First-principles data

Compound & Space group & Case & Functional & net magnetic moment μ [Bohr magnetons per atom] \\
\hline
Co$_{3}$Pt$_{2}$Ni$_{3}$ & Pm, monoclinic & under uniaxial strain of +1.5% in the [010] direction & revPBE & 0.98 \\
CrSi$_{2}$ (chromium disilicide) & Fm$\bar{3}$m, cubic & - & PW91 & 0.96 \\
Ir$_{3}$Co$_{7}$ & P3m1, trigonal & at 2.5 GPa & LDA & 1.10 \\
MnZn & Pm$\bar{3}$m, cubic & - & HSE03 & 1.95 \\